Q: What does PET-MAD-S 1.6 (machine-learned potential) give for Y6Ga2CN (No. 123) (1 + 1 superlattice)?
A: The formation energy is -0.91 eV/atom.

Q: What does MS-PBEl give for BaSrHgSn (No. 123) (1 + 1 superlattice) (remark: doubtful: it includes the strain energy of another functional's geometry)?
A: The formation energy is -0.63 eV/atom.

Task: estimate the r2SCAN result for LaYScGaC (No. 47) (3 + 3 superlattice).
Answer: formation energy -0.55 eV/atom

Task: estimate the PBEsol result for Ta2Cr3Co (R-3m).
Answer: formation energy -0.13 eV/atom

Q: What does r²SCAN+D3(BJ) give for MoS2 (R-3m)?
A: The formation energy is -0.76 eV/atom.
Measurements on MoS2 (P63/mmc) find a formation enthalpy of -64.96 kcal/mol.

Task: estimate the LDA result for CrFeCoRu (No. 119) (1 + 1 superlattice) (remark: doubtful: it includes the strain energy of another functional's geometry).
Answer: formation energy 0.04 eV/atom

Task: estimate the LDA result for Pb2HfZrO6 (Amm2) (1 + 1 superlattice) (remark: doubtful: it includes the strain energy of another functional's geometry).
Answer: formation energy -2.83 eV/atom

Task: estimate the r2SCAN result for MgCo2Zn3Si2 (No. 156).
Answer: formation energy -0.20 eV/atom

Task: estimate the AM05 result for BaPt2Ag2Au (No. 66) (remark: doubtful: it includes the strain energy of another functional's geometry).
Answer: formation energy -0.29 eV/atom

Q: What does PET-OMat-S (machine-learned potential) give for Fe2NiGa inverse Heusler alloy?
A: The formation energy is -0.17 eV/atom.

Q: What does r2SCAN give for Cu3Ti (No. 59)?
A: The formation energy is -0.10 eV/atom.

Task: estimate the HSE06 result for CsAuTe (No. 63).
Answer: formation energy -0.80 eV/atom

Q: What does PBEsol give for Au2MnRhS4 (No. 3) (1 + 1 superlattice)?
A: The formation energy is -0.37 eV/atom.

Task: estimate the r²SCAN+rVV10 result for Cu3Ag3Al2 (Pmm2) (1 + 1 superlattice).
Answer: formation energy -0.03 eV/atom

Q: What does PBEsol give for SrCaPb (No. 62)?
A: The formation energy is -0.63 eV/atom.

Task: estimate the PBEsol result for VFe2NiPt (No. 13) (2 + 2 superlattice) (remark: doubtful).
Answer: formation energy -0.18 eV/atom

Task: estimate the PET-OMat-S (machine-learned potential) result for Rb2SrCaAsP (No. 25) (1 + 1 superlattice).
Answer: formation energy -0.77 eV/atom

Task: estimate the RPA@r²SCAN result for PdPtNi2Ge2 (No. 99) (1 + 1 superlattice).
Answer: formation energy -0.41 eV/atom

Task: estimate the PBEsol result for tantalum disilicide (TaSi2) (No. 62).
Answer: formation energy -0.46 eV/atom
Measurements on TaSi2 (P6222) find a formation enthalpy of -119.3 kJ/mol (298 K).

Q: What does PET-MAD-S 1.6 (machine-learned potential) give for PdCd2Cu2Au2 (No. 6) (2 + 2 superlattice)?
A: The formation energy is -0.09 eV/atom.

Q: What does PET-OMat-S (machine-learned potential) give for Zr3AlB (No. 221)?
A: The formation energy is -0.37 eV/atom.

Q: What does PBEsol+D3(BJ) give for an isolated sheet of GaTeSiAs?
A: The formation energy is 0.05 eV/atom.

Q: What does PBEsol give for LiPdCu6 (P4/nmm) (2 + 2 superlattice)?
A: The formation energy is -0.05 eV/atom.

Task: estimate the PET-OMat-S (machine-learned potential) result for Ag2Sb2TeSe (No. 14) (2 + 2 superlattice).
Answer: formation energy -0.08 eV/atom

Task: estimate the r²SCAN+D3(BJ) result for tetragonal BiOBr (P4/nmm).
Answer: formation energy -1.39 eV/atom
Experiment gives it a formation enthalpy of -297 kJ/mol, or -1.03 eV/atom.

Q: What does r2SCAN give for BaSrAu2As2 (P-6m2) (2 + 2 superlattice)?
A: The formation energy is -1.08 eV/atom.

Q: What does rMS-RPBEl give for FeRuSi4 (No. 51) (2 + 2 superlattice)?
A: The formation energy is -0.37 eV/atom.

Task: estimate the r2SCAN result for GdRuPd (No. 74) (remark: doubtful: it includes the strain energy of another functional's geometry).
Answer: formation energy -0.48 eV/atom

Q: What does rSCAN give for SrLu2H8 (No. 123) (remark: doubtful: it includes the strain energy of another functional's geometry)?
A: The formation energy is -0.49 eV/atom.

Task: estimate the PET-MAD-S 1.6 (machine-learned potential) result for cadmium germanium phosphide (CdGeP2) (No. 160).
Answer: formation energy -0.02 eV/atom
As measured, CdGeP2 (I-42d) has a formation enthalpy of -97.2 kJ/mol, or -0.252 eV/atom.

Q: What does SG4 give for Pd2AlCu (No. 51) (2 + 2 superlattice)?
A: The formation energy is -0.60 eV/atom.

Q: What does HSE06 give for BaCaAu6Ga2 (P4mm) (1 + 1 superlattice) (remark: doubtful: it includes the strain energy of another functional's geometry)?
A: The formation energy is -0.50 eV/atom.